DFT results

Q: What does harmonic transition-state theory on rev-vdW-DF2 give for the rearrangement of surface-bound C6 from its cyclic to its open-chain isomer on the Si-terminated (10-12) facet of NbSi2 (chain-C6: a chain of bare carbon atoms, ring-C6: a ring of bare carbon atoms) (remark: this method missed its lab check on barriers; the surface itself rearranges)?
A: The log10 of the forward rate constant in s⁻¹ (200 °C) is 8.6, the log10 of the forward rate constant in s⁻¹ (300 °C) is 9.5, the log10 of the forward rate constant in s⁻¹ (400 °C) is 10.1 and the log10 of the backward rate constant in s⁻¹ (300 °C) is 1.4.

Task: estimate the ωB97X-D3(BJ) result for gas-phase abstraction from NbCl5 by CH3 to form NbCl4 and CH3Cl.
Answer: Nb-Cl distance (reacting bond in the first reactant) 2.30 Å, Nb-Cl Mayer bond order (reacting bond in the first reactant) 1.13 and Hirshfeld charge on the Nb in the first reactant 0.74 e

Task: estimate the PBEsol on HSE06 geometries result for As on N's site next to a vacancy of Ga in wurtzite GaN in P63mc (charge -2, spin 1/2, about Cs symmetry, nucleus: Ga with 3 N at 1.94 to 1.97 Å and 1 As at 2.37 Å, 2.37 Å from the atom with the most spin).
Answer: quadrupole coupling eQVzz/h of ⁶⁹Ga -8.21 MHz and net spin on the atom (in its Voronoi cell) 0.043 electrons

Task: estimate the r²SCAN on r²SCAN+rVV10 geometries result for one Ne atom in amorphous Al2O3 (at one cell's bottleneck, in a ring of 6 Al and 6 O atoms, centred 0.68 Å from the nearest atom of the undisturbed glass, closest contact Ne to O 2.17 Å) (remark: not checked against measurements; a learned potential made the glass; bonds of the glass change).
Answer: barrier to permeation (highest point of the easiest path through the glass, relative to the free gas) 3.59 eV and barrier to diffusion (highest point of the easiest path through the glass, relative to the lowest site) 3.30 eV

Q: What does HSE give for V_O near the interface of orthorhombic Hf0.5Zr0.5O2 with its (100) face on amorphous SiO2 (0.3 Å into the orthorhombic Hf0.5Zr0.5O2 from interface 1, at a site bonded to 1 Hf + 1 Si + 1 Zr) (remark: one site in one model)?
A: The net spin moment (charge state +2) is 0.00 μB and the shortest distance across the vacancy, Si-Zr (charge state +2) is 3.71 Å.

Q: What does transition-state theory on RPBE//r²SCAN+rVV10 give for the reaction GeCl4(g) → GeCl3* + Cl* (dissociative adsorption) at two top atoms that surface each other across a trough (bare Si and bare Si) on otherwise H-covered Si(110) (1.25 nm² cell) (remark: r2SCAN+rVV10 missed its lab check on barriers)?
A: The log10 of the rate of crossing the barrier in s⁻¹ (from the gas at 1 Torr, per free site, 400 °C) is -0.2, the log10 of the rate of crossing the barrier in s⁻¹ (from the gas at 1 Torr, per free site, 600 °C) is 0.4, the log10 of the rate of crossing the barrier in s⁻¹ (from the gas at 1 Torr, per free site, 800 °C) is 0.9 and the log10 of the rate of crossing the barrier in s⁻¹ (from the gas at 1 Torr, per free site, 1000 °C) is 1.2.

Q: What does DD-RSH-CAM give for a scandium atom occupying a magnesium lattice site in sellaite (MgF2) (remark: a charge may not be stable; this method missed its lab check)?
A: The lowest stable charge is -1 e.

Q: What does GGA-PBEsol give for a perovskite (SrTiO3)_8 cell with 1 H inserted interstitially and Ga occupying 1 of the Ti positions (minimum-energy configuration among those sampled, fully optimized, P1 symmetry, a ≤ b ≤ c in pseudocubic notation, monodomain, clamped-cell response at 0 K) (remark: the same calculation in r2SCAN+rVV10 missed its lab check; functionals disagree on whether it's polar; seems to include a switch that may be irreversible; the cell is polar, so this may be a frozen ferroelectric's response; omits the quantum motion that keeps real SrTiO3 non-polar)?
A: The permittivity between fields of ±1 MV/cm (along c) is 177, the polarization induced by 1 MV/cm (along c, in the stiffer sense) is 10.66 μC/cm², the energy density stored at 1 MV/cm (along c, in the stiffer sense) is 4.22 J/cm³, the polarization induced by 1 MV/cm (along c, in the softer sense) is 20.48 μC/cm² and the energy density stored at 1 MV/cm (along c, in the softer sense) is 4.38 J/cm³.

Q: What does ωB97X-D3(BJ) give for the gas-phase protolysis Ru(C2H5)Cp(CO)2 + CH3CH(CH3)OH → Ru(CH3CH(CH3)O)Cp(CO)2 + C2H6?
A: The reaction entropy at 298 K and 1 bar is -27.2 J/(mol K) and the zero-point contribution to the reaction enthalpy is -3.6 kJ/mol.

Q: What does rev-vdW-DF2 give for AlH(CH3)2Cl adsorbate on Al-terminated γ-TiAl (110) (remark: this method missed its lab check; a bond is so stretched that an adsorbate may be little more than its pieces; some starts fell apart, so it may be short-lived)?
A: The formation energy (against Al(s), CH4(g), HCl(g) and H2(g)) is -1.25 eV.

Q: What does r²SCAN+rVV10 + harmonic transition-state theory on rescaled rev-vdW-DF2 geometries and vibrations give for diffusion of subsurface H toward the Al-terminated Al3Ta(110) surface (the most weakly bound atom of an adsorbed layer of 10.0 H atoms/nm² (7 per cell), with the others left on the surface, from its most stable site 2.15 to 5 Å deep to that up to 2.15 Å deep, no tunneling) (remark: not checked against measurements; a lower route may have been missed)?
A: The log10 of the rate constant in s⁻¹ (200 °C) is 2.1, the log10 of the rate constant in s⁻¹ (300 °C) is 4.1 and the log10 of the rate constant in s⁻¹ (400 °C) is 5.5.

Task: estimate the r²SCAN result for heavily doped GaAs (F-43m) with 3.7% substitution of As by O ([O] = 8.1×10²⁰ cm⁻³) (neutral dopants in a periodic supercell, lattice constants fixed at the undoped r2SCAN values, -43m site symmetry) (remark: not checked against measurements).
Answer: mean nearest-neighbor distance of O 2.184 Å, displacement of O from the lattice site 0.00 Å and mean nearest-neighbor distance of the replaced atom in the undoped host 2.454 Å